InCuSb in F-43m by PET-OMat-S (machine-learned potential) → longitudinal sound speed in the polycrystalline material 3.119 km s⁻¹, polycrystalline shear wave velocity 0.985 km s⁻¹, ΘD (elastic) 117.6 K
Pb2AlTaO6 in Fm-3m, cubic by SevenNet-0+D3(BJ) (machine-learned potential) → longitudinal sound speed in the polycrystalline material 5.545 km s⁻¹, polycrystalline shear wave velocity 2.972 km s⁻¹, ΘD (elastic) 429.4 K
MgTaPt6 in Cmmm, orthorhombic by DFT-PBEsol → longitudinal sound speed in the polycrystalline material 4.502 km s⁻¹, polycrystalline shear wave velocity 2.303 km s⁻¹, ΘD (elastic) 309.5 K
Ba2Mg4Se5S in C2, monoclinic by DFT-PBEsol → longitudinal sound speed in the polycrystalline material 4.409 km s⁻¹, polycrystalline shear wave velocity 2.464 km s⁻¹, ΘD (elastic) 278.6 K
BaSrRh2Co2As4 in C222, orthorhombic by DFT-PBEsol → longitudinal sound speed in the polycrystalline material 4.335 km s⁻¹, polycrystalline shear wave velocity 2.330 km s⁻¹, ΘD (elastic) 289.6 K
V2NbFe in Fm-3m, cubic by SevenNet-0 (machine-learned potential) → longitudinal sound speed in the polycrystalline material 5.751 km s⁻¹, polycrystalline shear wave velocity 2.093 km s⁻¹, ΘD (elastic) 297.0 K
Ga2AlP2As in Imm2, orthorhombic by DFT-PBEsol → longitudinal sound speed in the polycrystalline material 5.998 km s⁻¹, polycrystalline shear wave velocity 3.446 km s⁻¹, ΘD (elastic) 412.9 K
SrAgAuAl3 in P63/mmc, hexagonal by DFT-PBEsol → longitudinal sound speed in the polycrystalline material 4.679 km s⁻¹, polycrystalline shear wave velocity 2.661 km s⁻¹, ΘD (elastic) 326.5 K